Simulation summary

- fluorinated α-Al2O3(0001), with 15.3 bridging F per nm², then modified (O replaced by 2 F: 2.2 per nm²), recoil ejection of AlF from the surface, COM kick to AlF along the outward normal, 4 Al-F bonds to slab, group's Al at depth 1.34 Å from topmost atom, A_cell = 1.37 nm², T = 0 K: PBEsol on r²SCAN geometries (remark: not checked against measurements) neutral AlF removal energy at frozen geometry 12.64 eV
- β-phase Si3N4 (0001) surface functionalized with OH at 6.0 groups/nm² and NH at 6.0 groups/nm², etch step (*N)Si(OH)3 + H2O(g) → *NH + Si(OH)4(g) (H2O breaking the last Si-N back bond; once the site has reacted with 2 H2O), supercell cross-section 1.50 nm²: HSE06-D3(BJ)//r²SCAN+rVV10 with a CCSD(T) cluster correction (remark: not checked against measurements; the reference surface relaxed to a lower form; the surface is metastable, as it has a lower form) ΔE_ads prior to reaction (< 0 when bound) -0.59 eV, ΔE (separated reactants → separated products) 0.01 eV, final-state energy relative to the separated reactants (products still adsorbed) -1.10 eV, desorption energy E_des of the volatile product 1.11 eV
- monoclinic HfO2 (P21/c), C on O's site next to a vacancy of O, on the O site with 4 Hf neighbours at a mean 2.20 Å and the O site with 3 Hf neighbours at a mean 2.08 Å, net spin 0 μB at charge +2 and 1 μB at charge +1, in a metastable form at charge +2: DFT (r2SCAN) (remark: one charge is never the lowest (negative U); a lower electronic state was found; the host also self-traps holes; such energies were too low in their lab check) vertical photoionisation energy for hole release from charge state +2 4.16 eV
- bare Ru(0001) slab, F atom (bonded to Ti, and to Ru of the surface; F-Ti 1.93 Å, F-surface Ru 2.19 Å; one of 2 alike) of intact adsorbed TiF4, surface coverage 0.99 nm⁻²: r²SCAN ΔSCF on r²SCAN+rVV10 geometries (remark: its lab check passed, but had no case like this) F 1s core-level binding energy relative to E_F (calibrated against one experimental peak) 683.74 eV
- FE-phase ZrO2 (Pca21) with [Al] = 6.25% of cation sites, compensating [V_O] = 1.56% of O sites and the dopants filling consecutive cation c-planes one by one, no applied stress or strain, modeled with a Zr30Al2O63 cell: r²SCAN+rVV10 density 5.856 g/cm^3, effective polar phonon wavenumber 299 cm⁻¹
- α-quartz SiO2 (P3221), Mg on Si's site next to interstitial Na, charge 0, spin 1/2, about C1 symmetry: PBEsol on HSE06 geometries combined contribution of all magnesium atoms to the net spin magnetisation -0.01 electrons, combined contribution of all sodium atoms to the net spin magnetisation 0.00 electrons, combined contribution of all oxygen atoms to the net spin magnetisation 1.00 electrons, combined contribution of all silicon atoms to the net spin magnetisation 0.01 electrons
- Rh (Fm-3m), kink in the [1-10]-directed step bounding the (110) terrace, using the kinked (15 17 -3) surface without reconstruction, kink separation 8.0 Å, terraces of width 10.1 Å: RPBE on rescaled PBEsol geometries (remark: the same calculation in r2SCAN+rVV10 missed its lab check; not converged with the slab's thickness or the k-mesh) estimated mean kink–kink distance for noninteracting thermal kinks at T = 25 °C 1300 nm, estimated mean kink–kink distance for noninteracting thermal kinks at T = 200 °C 43 nm, estimated mean kink–kink distance for noninteracting thermal kinks at T = 400 °C 8.0 nm
- InGaZnO4 (P2/m), defect pair of the F interstitial and Ga-site Al (F_i–Al_Ga), no cation disorder, net spin moment per supercell 3 μB in charge state +2 and 2 μB in charge state +1: DFT (r2SCAN) (remark: the same atoms are lower as another defect; one charge would lose its carrier to a band; depends on the cell's size; this method missed its lab check) (+2/+1) thermodynamic transition level above the valence band edge -0.37 eV, (+2/+1) thermodynamic transition level below the conduction band edge 2.16 eV
- GaN (0001) slab carrying 0.75 F per top Ga, etch step *GaF2 + *N + HF(g) + H2O(g) → *GaF2-F + *N-H + H2O(g), where F is shared with Ga (HF splitting its H-F bond over GaF2 and N, with H2O as the proton's relay), 1.05 nm^2 surface supercell: rev-vdW-DF2//r²SCAN+rVV10 (remark: not checked against measurements; other bonds change too; the polar slab has an unscreened field) ΔE_rxn (separated reactants → separated products) -0.55 eV
- amorphous Ga2O3, O atom (neighbours Ga at 1.81 Å (which has 4 O), Ga at 1.86 Å (5 O), Ga at 2.08 Å (4 O); 2.18 Å from the defect) at an O vacancy (charge 0; the missing O was bonded to 3 Ga; nearest metals Ga at 1.4 Å, Ga at 1.7 Å, Ga at 2.3 Å, Ga at 3.0 Å and Ga at 3.6 Å): LAK with a full core hole on r²SCAN geometries (remark: such values missed their lab check; a learned potential made the glass) O K-edge XAS onset shift vs. the same atom in the defect-free structure -0.42 eV, centre-of-gravity shift of the O K-edge absorption spectrum with respect to the same atom in the defect-free cell -0.06 eV
- amorphous In-Ga-Zn oxide (In:Ga:Zn = 1:3:6), O atom (bonded to 1 Ga and 2 Zn; to 1 Ga and 3 Zn without the defect; 2.49 Å from the defect) at an O vacancy (charge +2; the missing O was bonded to 1 Ga and 3 Zn; nearest metals Zn at 2.0 Å, Zn at 2.5 Å, Zn at 2.8 Å, Zn at 2.8 Å and Ga at 3.0 Å): DFT (r2SCAN) (remark: such values missed their lab check; a learned potential made the glass; includes a lasting rearrangement of the glass) C_Q(¹⁷O) 4.03 MHz, EFG asymmetry parameter η 0.38
- 3C-SiC, defect pair of C-site B and Si-site Al (BC–AlSi), 3C polytype, charge -1, spin 1/2, about C3v symmetry, nucleus: C with 4 Si at 1.87 to 1.91 Å, 2.98 Å from the atom with the most spin, mean of 3 alike: hybrid DFT (HSE06) carbon-13 contact hyperfine coupling 18.3 MHz, ¹³C anisotropic hyperfine parameter b (A∥ = a + 2b) 4.70 MHz, N↑ − N↓ in the atom's Voronoi cell 0.044 electrons, PAW-sphere s spin population of the atom 0.003 electrons, N_p↑ − N_p↓ in the atom's PAW sphere 0.025 electrons
- clean monoclinic ZrO2(-111), ordered monolayer of the phosphonic acid C11H26NO3P (R-PO(OH)2 → RPO3H* + H*, R = 11-aminoundecyl, H* on a surface anion), 2.25 molecules/nm², 1 per cell: r²SCAN+rVV10 on rev-vdW-DF2 geometries (remark: this kind of calculation missed its lab check; such changes were mostly too negative; protons moved, so the layer isn't quite the equation's product) ΔWF upon coating (vacuum-level offset, band bending not included) -1.44 eV
- reaction Ti(C6H6)2(g) + 4 SiH2I2(g) → TiSi2(s) + 2 C6H6(g) + 2 SiHI3(g) + 2 H2(g) + 2 HI(g): r²SCAN+rVV10//rev-vdW-DF2 (remark: this method missed its lab check, putting depositions too far uphill) ΔE_elec of reaction -0.40 eV, reaction free energy at 200 °C with each gas at 1 bar -2.05 eV, reaction free energy at 300 °C with each gas at 1 bar -2.37 eV, reaction free energy at 400 °C with each gas at 1 bar -2.69 eV
- single N2 molecule + free-standing monolayer 1H-WS2 with two V_S, one per face, at minimum separation: HSE06-D3(BJ) on r²SCAN+rVV10 geometries (remark: r2SCAN+rVV10 missed its lab check on the few such cases measured; the top is a crossing of two spin states, not a saddle; the spin crossing may be too high; the gas bonds to the opening on its way, and may stay there; the molecule splits and forms again on the way; the molecule can also react with the sheet; partly strain, at r2SCAN+rVV10's lattice constant) relative energy of the membrane-crossing TS (free gas + sheet = 0) 1.16 eV, energy difference between the permeation transition state and the physisorbed state 1.37 eV
- (110) surface of molybdenum with a 2×1 superstructure of oxygen in threefold hollows at half-monolayer coverage, surface O atom (bonded to 3 Mo, and to Hf of the adsorbate; 0.2 Å above the adsorbate-free surface's top heavy atom) beside intact adsorbed HfCp2Cl2, surface coverage 0.89 nm⁻²: r²SCAN on r²SCAN+rVV10 geometries ground-state Bader charge of O -1.22 e, QTAIM charge of O in the presence of the core hole, including the hole's charge -0.82 e
- the reaction SiH3N(CH3)2* → SiH2N(CH3)2* + H* on Si-terminated IrSi(011) (axes b < a < c) precovered with 3.8 PF3 per nm², 1.57 nm² cell: RPBE//rev-vdW-DF2 (remark: the layer rearranges into a higher form than its reference, and a lower one may exist; any barrier to entering the layer is left out) transition-state energy referenced to the vapour-phase reactant 1.48 eV
- w-AlN, Al-site Tc (TcAl), net magnetization 4 μB (q = 0), 5 μB (q = -1), metastable geometry for q = 0: r²SCAN + one-dimensional multiphonon theory with HSE06 coupling (remark: such values missed their lab check badly, and real capture can be far faster) direct multiphonon electron capture cross-section at 300 K, charge state 0 4.5e-18 cm²
- TaSi2 (P6222), Cd diffusion by exchange with a vacancy, Si-site substitutional–vacancy pair, vacancy also on the Si site: RPBE on r²SCAN geometries (remark: the same calculation in r2SCAN missed its lab check) Q at fixed vacancy concentration 0.79 eV
- amorphous ternary oxide containing gallium and zinc in a mole ratio of 2 to 1, O atom (bonded to 3 Ga; 2.84 Å from the defect) at an O vacancy (charge 0; the missing O was bonded to 2 Ga and 1 Zn; nearest metals Ga at 1.5 Å, Ga at 1.6 Å, Zn at 3.3 Å, Ga at 3.3 Å and Ga at 3.5 Å): DFT (r2SCAN) (remark: not checked against measurements; a learned potential made the glass; with the core hole its sign may differ) O 1s binding energy shift without final-state effects, relative to the O average in the defect-free film 0.29 eV, initial-state contribution to the O 1s binding energy shift, referenced to the same atom with no defect present -0.13 eV
- the aqueous cleavage of the Si-O bond of SiF3-OZr(OH)3 (a cluster model of a silicate of Zr) by OH⁻, 3 further explicit waters, etchant at 1 mol/L, associative path: ωB97M-V/C-PCM//B3LYP-D4 (remark: this method missed its lab check; the change with temperature is unreliable; the metal has fewer neighbors than in many solids, so may react far more easily than its film; the metal may hold too few waters; forms with a further bridge, which can be much lower, were left out) log10 of the Eyring rate constant per bond (s⁻¹) at 80 °C and 1 M etchant 5.9
- Ir (Fm-3m), cleavage through a sheet of interstitial H in the (111) plane, 7.82 H per nm² or 1 per 2 primitive cells of the plane, neutral cell, cut between atomic planes 2.22 Å apart: r²SCAN+rVV10 on r²SCAN geometries (remark: not checked against measurements) Griffith work of fracture after relaxation (both fracture surfaces together) 3.88 J/m^2
- solid Y(bipy)(C6H9O2)3 (C6H9O2 has SMILES CCC(=O)C=C(C)[O-]), molecular crystal, space group P21/c, Z = 4 in the primitive cell, hypothetical structure based on the Er analogue: r²SCAN-D4//rev-vdW-DF2 (remark: the same calculation in rev-vdW-DF2 missed its lab check on differences between like compounds) static sublimation energy without vibrational contributions 199.9 kJ mol⁻¹, ΔH_subl at 298 K (est., static energy less 2RT) 195.0 kJ mol⁻¹, dispersion component (D4) of the static energy of sublimation 116.0 kJ mol⁻¹
- CoAl (Pm-3m), stretched along [100], otherwise unconstrained: DFT (r2SCAN) (remark: run without spin, though a magnetic state lies lower at the highest stress) strain perpendicular to both the pulling direction and [010] at 15% axial extension -4.2 %, strain perpendicular to both the pulling direction and [010] at 17.5% axial extension -5.0 %, strain perpendicular to both the pulling direction and [010] at 20% axial extension -5.7 %, strain perpendicular to both the pulling direction and [010] at 22.5% axial extension -6.4 %, strain perpendicular to both the pulling direction and [010] at 25% axial extension -7.0 %
- NiAl(110) with a terrace Br coverage of 1.1 nm⁻², etch step *Ni + *Br → NiBr(g) (the Ni is an adatom, and takes Br from the terrace), 0.92 nm^2 surface supercell: transition-state theory on r²SCAN+rVV10 (remark: not checked against measurements; another form of the site takes a further ligand with no barrier; the products lie above the transition state) base-10 logarithm of the rate constant over the barrier, in s⁻¹, at 25 °C 11.2, base-10 logarithm of the rate constant over the barrier, in s⁻¹, at 250 °C 11.7, base-10 logarithm of the rate constant over the barrier, in s⁻¹, at 600 °C 12.0
- hydroxylated wurtzite-phase ZnO(10-10) carrying 3.0 terminal and 3.0 bridging OH with 3.0 co-adsorbed H2O per nm², O atom (in C4H10AlO; bonded to C and Al; accepting an H bond from O) of the adsorbed product of the step O-H* + AlMe2(OiPr) → O-AlMe(OiPr)* + CH4, surface coverage 0.75 nm⁻²: r²SCAN on r²SCAN+rVV10 geometries (remark: the product may have lower forms) ground-state Bader charge of O -1.38 e, QTAIM charge of O in the presence of the core hole, including the hole's charge -0.78 e, change in adsorbate Bader electron population from the ground state to the core-hole state (overestimates electron transfer) 0.14
- α-In2Se3-type monolayer of Al2S2Se (S-Al-S-Al-Se from the bottom), homogeneous switching, fixed lattice constants, start: fourfold cation beneath, sixfold above, s = all-atom path length, polar state with fourfold cation beneath: r²SCAN+rVV10 (remark: not checked against measurements) ΔE at s = 4.45 Å 58.6 meV per 5-atom cell
- clean TiN(100) surface, surface Ti atom (bonded to 5 N, and to Si of the adsorbate; level with the adsorbate-free surface's top heavy atom) beside the adsorbed product of the step Si2H6 → SiH3* + SiH3*, surface coverage 0.86 nm⁻²: r²SCAN ΔSCF on r²SCAN+rVV10 geometries (remark: its lab check passed, but had no case like this; the product may have lower forms) Ti 2p3/2 chemical shift referenced to the substrate's own Ti 2p3/2 line -0.04 eV, Ti 2p3/2 BE shift from the substrate line (initial-state part only) -0.02 eV, ΔBE_final(Ti 2p3/2) vs. substrate peak -0.02 eV
- reaction Al(C2H5)(dmap)* → Al(dmap)* + C2H5* on Al/Cu-terminated η2-CuAl(001) (axes b < c < a), dmap: 1-dimethylamino-2-propoxide: rev-vdW-DF2 (remark: this method puts whole depositions too far uphill) reaction energy at infinite separation of the adsorbed species -0.16 eV